Computed values

the elementary step O₃* ⟶ O₂* + O* on a Rh(111) surface precovered with hexafluoroacetylacetonate at 1.3 nm⁻² (1.57 nm² cell, hfac: hexafluoroacetylacetonate) was studied in rev-vdW-DF2 (remark: this method missed its lab check on clean surfaces' barriers; no saddle, as the path falls straight to the products; a reactant or product has no intact minimum), where its peak energy of the proposed pathway relative to the adsorbed products at infinite separation equals 2.40 eV and its peak energy of the proposed reaction pathway with respect to the gaseous reactant equals -2.78 eV.

Within RPBE//rev-vdW-DF2, SiH₂I₂(ads) → SiH₂I(ads) + I(ads) on NbSi₂(10-12) (Si termination, Nb precoverage 16.9 nm⁻²) (surface cell area 1.53 nm²) (remark: the surface itself rearranges; the layer rearranges into a lower form than its reference; an adsorbed state may be short-lived; the layer has a lower arrangement that the search missed; the layer is metastable; no saddle, as the path falls straight to the products; a reactant or product has no intact minimum; further bonds break past the saddle) is found to have a peak energy of the proposed pathway relative to the adsorbed products at infinite separation of 3.44 eV.